Calculations on orthorhombic LaTaO₄ with MACE-MPA-0 (machine-learned potential) yield a ΔE relative to Pbca of -15.97 meV per atom.